{"formula": "gaseous MoCl(CO)5⁺", "case": "triplet, cation of: pentacarbonylchloromolybdenum", "xc": "r2SCAN-D4//ωB97X-D3(BJ)", "remark": "the singlet is spin-contaminated, so the true gap is probably about twice this", "electronic energy difference (singlet minus triplet) [eV]": 0.20}
{"formula": "the gas-phase ligand exchange NbF5 + Al(N(CH3)2)3 → Nb(N(CH3)2)F4 + Al(N(CH3)2)2F", "xc": "r2SCAN-D4//ωB97X-D3(BJ)", "remark": "not checked against measurements", "ΔHr(T = 298 K) [kJ/mol]": -59.3}
{"formula": "gas-phase reaction Zr(NEtMe)4 + H2O → Zr(NEtMe)3(OH) + HNEtMe", "xc": "transition-state theory on ωB97M-V//PBE0-D3(BJ)", "remark": "not checked against measurements; the reactants first form a complex; the barrier from the reactants' complex may be much higher", "log10 of the effective first-order rate constant in s⁻¹ for 100 Pa of coreactant at 200 °C": 4.8, "log10 of the effective first-order rate constant in s⁻¹ for 100 Pa of coreactant at 300 °C": 4.3, "log10 of the effective first-order rate constant in s⁻¹ for 100 Pa of coreactant at 400 °C": 4.0}
{"formula": "GaN (wurtzite), Zr content 12.5% of cation sites, compensating cation vacancies 4.17% of cation sites", "case": "σ = 0, Ga40Zr6N48 SQS (one configuration), homogeneous P reversal, wurtzite → h-BN-like → inverted wurtzite", "xc": "HSE06 on r2SCAN+rVV10 geometries", "remark": "not checked against measurements", "ferroelectric switching barrier [meV per formula unit]": 313.1}
{"formula": "amorphous SiBCN with 8% H (modelled as Si28B24N54C8H10)", "case": "one CH4 molecule, at one cell's bottleneck, in a ring of 5 Si, 3 B, 2 C and 6 N atoms, centred 1.58 Å from the nearest atom of the undisturbed glass, closest contact H to B 1.81 Å", "xc": "PBE0-D3(BJ) on r2SCAN+rVV10 geometries", "remark": "not checked against measurements; the glass is a bond-switching model; for the intact gas, which may also react with the glass", "bottleneck energy of the easiest permeation path through the glass, relative to the permeant in vacuum [eV]": 1.47, "diffusion barrier (highest point on the lowest-barrier path through the glass, relative to the lowest-energy site) [eV]": 1.88}
{"formula": "gas-phase reaction InH2(OEt) → InH2 + OEt", "xc": "a collision-limit estimate on ωB97M(2)//PBE0-D3(BJ)", "remark": "not checked against measurements", "upper-bound log10 k(p→∞) at 200 °C, with k in s⁻¹": -18.5, "upper-bound log10 k(p→∞) at 300 °C, with k in s⁻¹": -12.1, "upper-bound log10 k(p→∞) at 400 °C, with k in s⁻¹": -7.6}
{"formula": "reactant complex (RC) for the ligand-exchange reaction MoO2F2 + AlI3 → MoO2FI + AlFI2 in the gas phase", "case": "in the singlet electronic state", "xc": "ωB97X-D3(BJ)", "entropy change from the isolated reactants at 298 K and 1 bar [J/(mol K)]": -168.8, "O···Al separation in the additional bonding contact between the reactants [angstrom]": 1.81, "order of the additional oxygen-aluminum bond between the two reacting species from Mayer analysis": 0.72, "sum of Hirshfeld atomic charges Σq over the fragment from reactant 1 [e]": -0.02}
{"formula": "gaseous AlBrI", "case": "name: bromoiodoaluminium", "xc": "binary-encounter-Bethe (BEB) theory on Hartree-Fock orbitals with an ωB97M-V threshold", "remark": "not checked against measurements", "peak electron-impact TICS [Å²]": 12.4, "energy of the electron-impact ionisation cross-section maximum [eV]": 54}
{"formula": "O-deficient site (V_O) with added H close to the a-Al2O3/a-SiO2 interface", "case": "within non-crystalline Al2O3, 0.6 Å from interface no. 1", "xc": "HISS", "remark": "one site in one model; not checked against measurements", "H binding energy at fixed charge state q = 0 (free-atom reference, positive = bound) [eV]": 1.29}
{"formula": "ZrO2 (polar orthorhombic Pca2₁) doped with Bi on 12.5% of the cation sublattice and charge-balanced by vacancies on 3.12% of O sites", "case": "stress-free, Zr28Bi4O62 SQS supercell, one configuration", "xc": "DFT-HSE06", "remark": "not checked against measurements", "one third of the trace of the optical dielectric tensor": 4.80}
{"formula": "gas-phase dissociative electron attachment e⁻ + ZrCl2(NEt2) → ZrCl(NEt2)⁻ + Cl", "xc": "ωB97M-V//ωB97X-D3(BJ)", "remark": "not checked against measurements", "thermochemical threshold at 0 K [eV]": 4.58}
{"formula": "the gas-phase ion-pair formation e⁻ + HNEtMe → CH3NHCHCH3⁺ + H⁻ + e⁻", "case": "parent molecule: ethylmethylamine", "xc": "r2SCAN-D4//ωB97X-D3(BJ)", "remark": "not checked against measurements", "thermochemical threshold at 0 K [eV]": 8.38}